Computed values

## amorphous SiO2 after drying, with 1.4 free OH/nm² and exposed, strained Si centers, Xe atom (in FXe; bonded to F, and to O of the surface) of reacted XeF2 (split into FXe (on O) and F (on Si)), surface coverage 0.69 nm⁻²
r2SCAN ΔSCF on r2SCAN+rVV10 geometries results
remark: its lab check passed, but had no case like this; one small patch, and a learned potential made the glass; the surface is metastable, as it has a lower form; other products may be lower; less sure, as electrons probably drifted into a level that the hole pulls down
Xe 3d5/2 BE (vs. E_vac of the adsorbate-free surface, one-point calibration to experiment): 678.35 eV